At the r²SCAN level, Pb3ZrTi2O9 in Cmmm (at 6 GPa) shows a hole mass (harmonic mean over directions) of 0.481 m_e.